Simulation summary

When laffittite (AgAsHgS3) (ε_biax = -1.6% in the (010) plane) is calculated with PBE, the E(ε) − E(0) is 2.146 meV atom⁻¹ and the direction-averaged in-plane stress σ_ip (positive for tension) is -0.873 GPa.

When C2PbSi2Sn in Imm2, orthorhombic is calculated with PBEsol, the formation energy from the elements is 0.29 eV atom⁻¹.

When ordered Cs0.5Li0.5CuI3 in I-4m2, tetragonal (at a pressure of 1.5 GPa) is calculated with PBEsol, the V/N is 32.1 A^3/atom.

When ordered Sr0.5Ca0.5CdO2 in P4/mmm, tetragonal is calculated with PBE, the D(E) averaged from about 0.2 eV below to about 0.2 eV above E_F is 0.090 states/eV per atom.

When Co in Fm-3m is calculated with PBEsol, the magnetic moment is 1.63 Bohr magnetons per atom. Experimentally, it has a saturation moment per atom of 1.7 μB (fcc, approximate value).

We ran RPBE on Al11In in Amm2, orthorhombic and found that its V/N is 17.5 A^3/atom.

When ordered NbWS2.5Te0.5Se in Pm, monoclinic (+3.38% shear deformation between [010] and [100]) is calculated with r²SCAN+D3(BJ), the D(E) averaged from about 0.4 eV below to about 0.4 eV above E_F is 0.315 states/eV per atom, the E(ε) − E(0) is 4.880 meV atom⁻¹ and the shearing stress is 2.205 GPa.

When NaAuTe in P63/mmc is calculated with r2SCAN, the wavenumber of the lowest-lying optical phonon at the Brillouin zone centre (negative if imaginary) is 19.39 cm⁻¹.

When La2MnSiO6 in P4/mmm is calculated with PBEsol, the density is 6.900 g/cc, the average nearest-neighbor distance is 1.981 Å, the lattice parameter a is 3.744 Å, the cell length c is 7.844 Å and the average distance from the Mn site to its 4 nearest neighbors is 1.872 Å.

We ran PBEsol on GeO3Zn ilmenite (at a pressure of 4.5 GPa) and found that its computed lowest direct bandgap is 2.737 eV.

We ran optB88-vdW on TaW in P4/nmm, tetragonal and found that its D(E) averaged from about 0.2 eV below to about 0.2 eV above E_F is 0.606 states/eV per atom and its mean carrier speed at the Fermi energy is 7.139 10⁵ m/s.

When MoN2Ti in Pmm2, orthorhombic is calculated with vdW-DF-cx, the V/N is 9.7 A^3/atom.